Computed values

1. C segregated at the Σ5 (310)[001] symmetric tilt grain boundary in fcc Rh, area per solute atom of 0.91 nm²: GGA-PBEsol (remark: only its sign in r2SCAN was checked against measurements) ΔW_sep per solute atom (Rice-Wang), as-cleaved solute site, negative for embrittlement -0.48 eV
2. single NH₃ molecule on a suspended graphene membrane with a nanopore left by one missing six-membered ring and 6 nitrogen atoms replacing the rim carbons: RPBE-D3(0) on r2SCAN+rVV10 geometries (remark: r2SCAN+rVV10 missed its lab check on the few such cases measured) energy of the physisorbed state relative to the separated adsorbate and surface -0.370 eV
3. amorphous InGaZnO4 of low density (5.24 g/cm³), O atom (bonded to 1 Ga and 2 Zn at 1.84 to 2.01 Å), defect-free, quenched sample 2: LAK on r2SCAN geometries (remark: such values missed their lab check; a learned potential made the glass) ¹⁷O quadrupole coupling constant (C_Q) 3.54 MHz
4. Si₂H₆ on bare tetragonal rutile SnO₂(110), not dissociated, surface concentration 0.78E14 cm-2: RPBE-D3//r2SCAN+rVV10 (remark: not checked against measurements; depends on the slab's thickness; at best metastable, as a reacted form is lower in r2SCAN+rVV10) E_ads (negative for stable adsorption) -0.65 eV
5. As–Nb pair (neutral atoms, isolated), lowest electronic state identified: scalar-relativistic r2SCAN HOMO eigenvalue at an interatomic distance of 0.3 Å -1.49 eV, HOMO eigenvalue at an interatomic distance of 0.35 Å -3.85 eV, HOMO eigenvalue at an interatomic distance of 0.4 Å -4.40 eV, HOMO eigenvalue at an interatomic distance of 0.45 Å -4.07 eV, HOMO eigenvalue at an interatomic distance of 0.5 Å -4.00 eV, HOMO eigenvalue at an interatomic distance of 0.6 Å -5.25 eV
6. clean GaAs(001)-β2(2×4), reaction AsH2C(CH3)3(g) → AsHC(CH3)3* + H* (dissociative adsorption; AsHC(CH3)3 goes to the Ga atom and H to the As atom) at a threefold atom at the trench's edge and the dimer atom that it bears (bare Ga and bare As), 2.55 nm² supercell: r2SCAN+rVV10 As-Ga bond length of the newly formed bond in the product 2.45 Å, H-As bond length of the newly formed bond in the product 1.51 Å
7. Ge–O bond cleavage in GeCl₃-OGeH₃ (a cluster model of GeO₂) by HF in aqueous solution, plus 3 explicit H2O, etchant conc. 1 M, proceeding associatively: ωB97M-V/SMD//B3LYP-D4 (remark: this method missed its lab check) gas-phase electronic contribution to ΔG‡ at 25 °C 31.6 kJ mol⁻¹, continuum solvation term of the activation Gibbs energy ΔG‡ at 25 °C -54.2 kJ mol⁻¹, ZPE part of the Gibbs barrier (25 °C) 7.5 kJ mol⁻¹, finite-temperature enthalpy correction to the Gibbs free energy barrier (without ZPVE) at 25 °C -2.4 kJ mol⁻¹, −TΔS‡ at 25 °C 60.4 kJ mol⁻¹
8. the reaction H2O* → OH* + H* on Mo(110) precovered with 8.0 O per nm², 1.12 nm² cell: harmonic transition-state theory on r2SCAN+rVV10//rev-vdW-DF2 (remark: the same calculation in rev-vdW-DF2 missed its lab check on clean surfaces' barriers; the barrier may be too high, as the path starts above the reactants' lowest state) log10 of the forward rate constant in s⁻¹ at 200 °C 6.6, log10 of the forward rate constant in s⁻¹ at 300 °C 7.7, log10 of the forward rate constant in s⁻¹ at 400 °C 8.6, log10(k_rev/s⁻¹) at 300 °C, per site at unit coverages -1.5